With r2SCAN meta-GGA, we obtain for Y2Ni4InSi3 (P-4m2, #115) a CIELAB lightness of 74, an a* value of 2, a yellowness (b*) of 4 and a CIE 1976 a,b chroma of 5.